Calculated properties

- Mg2Rh2Ga (P4/mbm): r²SCAN CIELAB lightness 78, a* (CIELAB colour) -2, b* (CIELAB color) 3, CIE 1976 a,b chroma 4